Simulation summary

Compound, System, Functional, Remark, Result
"InGaZnO4 (amorphous, quench rate = 3 K/ps)", "H atom (neighbours In at 1.77 Å (which has 3 O), Ga at 1.94 Å (4 O); nearest O at 2.30 and 2.65 Å) at an O vacancy with one H 2.5 Å away (charge 0; as H on metal; the missing O was bonded to 3 In; the metals nearest to the vacant site are In at 2.1 Å, In at 2.1 Å, In at 2.2 Å, Zn at 2.9 Å and Ga at 3.5 Å)", r2SCAN, a learned potential made the glass; it may ionize in a larger cell; this form is never the stable one in HSE06, net s spin on the atom (in its PAW sphere) 0.028 electrons
amorphous In-Ga oxide (In:Ga = 1:2), "In atom (neighbours O at 2.19, 2.21, 2.22, 2.24, 2.26 and 2.45 Å; nearest metal Ga at 3.10 Å; 7.64 Å from the defect) at an O vacancy holding one H (charge 0; as H on metal; the missing O was bonded to 4 In; nearest metals In at 2.0 Å, In at 2.3 Å, In at 2.4 Å, Ga at 3.4 Å and Ga at 3.6 Å)", HSE06 on r2SCAN geometries, a learned potential made the glass; it may ionize in a larger cell; this form is never the stable one in HSE06, net s spin on the atom (in its PAW sphere) 0.008 electrons; net p spin on the atom (in its PAW sphere) 0.001 electrons; net d spin on the atom (in its PAW sphere) 0.000 electrons
non-crystalline Ga-Zn oxide of metal composition Ga:Zn = 1:2, "Ga atom (neighbours O at 1.81, 1.88 and 1.90 Å; nearest metal Zn at 2.55 Å; 2.13 Å from the defect) with the most spin in its sphere at an O vacancy holding one H (charge 0; as H on metal; the missing O was bonded to 2 Ga and 1 Zn; nearest metals Zn at 1.6 Å, Ga at 1.9 Å, Ga at 2.1 Å, Zn at 3.1 Å and Zn at 3.5 Å)", LAK on r2SCAN geometries, a learned potential made the glass; this form is never the stable one in HSE06, net s spin on the atom (in its PAW sphere) 0.111 electrons; net p spin on the atom (in its PAW sphere) 0.126 electrons; net d spin on the atom (in its PAW sphere) 0.012 electrons